| compound | space group | system | method | (+/0) charge transition level above the VBM [eV] | (+/0) charge transition level below the CBM [eV] |
|---|---|---|---|---|---|
| C₁₆H₁₂N₂O₈ | P1̄, No. 2 | v_O defect, site 2i at 0.31 0.17 0.72 | HSE06 | 0.52 | 2.72 |